r2SCAN ΔSCF on r2SCAN+rVV10 geometries run on hydroxylated monoclinic HfO2(-111), with 2.3 terminal OH and 2.3 bridging OH per nm², F atom (bonded to C) of intact adsorbed CF2, coverage 0.76 per nm² (remark: its lab check passed, but had no case like this; at best metastable, as a reacted form is lower; a bond of the surface opens) finished: core-level F 1s binding energy (from the vacuum level of the adsorbate-free surface, calibrated to one measured line) = 691.25 eV